DFT results

According to HSE06 on r²SCAN geometries, an In atom (bonded to 6 O; 2.85 Å from the defect) at an O vacancy with one H 3.0 Å away (charge +1; as H on metal; the missing O was bonded to 2 In and 2 Ga; the metals nearest to the vacant site are In at 2.2 Å, Ga at 2.4 Å, Ga at 2.4 Å, In at 2.8 Å and Ga at 3.4 Å) in amorphous indium-gallium oxide (1:1 In:Ga) (remark: such values missed their lab check, which had only other elements; a learned potential made the glass) has a QCC C_Q for In-115 of -315 MHz.